RbKMoCl4Br2 (space group C2)
functional: HSE06
average nearest-neighbor distance around K (CN = 12): 3.675 Å
average nearest-neighbor distance around Rb (CN = 12): 3.675 Å

KRbTiBrCl5 (space group Imm2)
functional: HSE06
average nearest-neighbor distance around K (CN = 12): 3.597 Å

KRbAsOF5 (space group Imm2)
functional: HSE06
average nearest-neighbor distance around K (CN = 12): 3.046 Å